Simulation summary

PBEsol run on cubic SrTiO3 (space group Pm-3m), Se substituting for O, 1 in 24 (remark: doubtful: the cell's symmetry or starting geometry may have kept it from a lower structure) finished: substitutional energy = 6.24 eV